First-principles data

According to HSE06, NiAl₃₂Sb₃₂ [P4̄3m, no. 215] has a calculated band gap with spin-orbit coupling of 1.11 eV.
According to r²SCANh, Li₄Ta₇PoO₂₂ [R3, no. 146] has a calculated band gap with spin-orbit coupling of 1.84 eV, a density of 7.45 g/cm³ and an energy above competing phases of 48 meV/atom.
According to r²SCAN, RuTeSe [P213] (temperature: 300, carriers: electrons, doping: 19) has a calculated band gap with spin-orbit coupling of 0.50 eV.
At the HSE06 level, Ba₁₈Y₁₁BiMo₆O₅₄ [C2/m, no. 12] shows a calculated band gap with spin-orbit coupling of 0.84 eV.